| Crystal | Symmetry | Theory | Remark | Alloy formation enthalpy from the I-4m2 parent compounds Cd5Se4Te and Cd5Se4S [meV atom⁻¹] |
|---|---|---|---|---|
| Cd10Se8TeS | C222 | r²SCAN | doubtful: it includes the strain energy of another functional's geometry | 0.453 |